DFT results

At the rev-vdW-DF2 level, SiH2 adsorption on the Ru/Si-terminated CsCl-type RuSi(110) surface bearing 15.4 F per nm² (in-plane cell area 0.97 nm²) (remark: the surface itself rearranges; the layer rearranges into a lower form than its reference; the search may have missed a lower arrangement of the layer; may include a further rebuilding of the surface; the layer is metastable) shows a smallest bond length between Si of the adsorbate and Ru of the surface of 2.49 angstrom, a minimum Si-Si bond length between adsorbate and surface of 2.93 angstrom and a max. Si-H bond length (adsorbate) of 1.49 angstrom.